HSE06 ΔSCF predicts that an O atom (bonded to 1 H at 0.96 Å, 1 Zn at 2.11 Å and 2 In at 2.16 to 2.25 Å; bonded to the added H; 2.1 Å into the amorphous InGaZnO4 from the interface) at a Ga vacancy with added 3 H (charge 0; 3.0 Å into the amorphous InGaZnO4 from the interface) in a stack of a-SiO2-coated a-InGaZnO4 (remark: atoms' shifts narrowly missed their lab check; one small model of the interface; includes a wider rearrangement of the stack; an unsure alignment; atoms move off their sites) has a ΔBE (O 1s, same atom, with defect minus without) of 1.86 eV.